DFT results

r2SCAN+rVV10 predicts that the reaction [C2H5O]* + Mo(cht)(CO)3 → [C2H5O]Mo(cht)(CO)2* + CO (Mo(cht)(CO)3 = tricarbonyl(cycloheptatriene)molybdenum) at a full inhibitor layer of ethanol (bound by EtOH → C2H5O* + ½ H2; 6.7 per nm²) on clean TiN(100) (1.78 nm² cell) (remark: not checked against measurements; from a constrained structure, not a true saddle; its electronic state is in doubt) has a transition-state energy relative to the adsorbed state of 4.66 eV.
rev-vdW-DF2//r2SCAN+rVV10 predicts that the reaction [C6H6N]* + MoCl5 → Cl* + [C6H6N]MoCl4 at a full inhibitor layer of aniline (bound by aniline → C6H6N* + H*; 3.6 per nm²) on bare Si-Co-Si-terminated CoSi$_2$(111) surface (1.10 nm² cell) (remark: not checked against measurements; an unconfirmed saddle; the adsorbed precursor is ionized, so this holds only at about one per cell) has a transition-state energy relative to the adsorbed state of 1.80 eV.
RPBE//r2SCAN+rVV10 predicts that the reaction Mo(NtBu)2(NMe2)2 → Mo(NtBu)2(NMe2)* + NMe2* (Mo(NtBu)2(NMe2)2 = bis(tert-butylimido)bis(dimethylamido)molybdenum) on disordered RuO2 layer on Ru(0001), with 3.8 OH per nm² (a model of ruthenium's native oxide) (1.57 nm² cell) (remark: r2SCAN+rVV10 missed its lab check on barriers; includes a change of the surface's moments; its electronic state is in doubt; one patch of a glass that a learned potential made) has a transition-state energy relative to the adsorbed state of 2.32 eV.
rev-vdW-DF2//r2SCAN+rVV10 predicts that the reaction Ir(acac)3 → Ir(acac)2* + acac* (Ir(acac)3 = tris(acetylacetonato)iridium) on bare Ru(0001) (1.57 nm² cell) (remark: r2SCAN+rVV10 missed its lab check on barriers; crowded by its periodic images; the adsorbed molecule has a nearly broken bond) has a transition-state energy relative to the adsorbed state of 1.27 eV.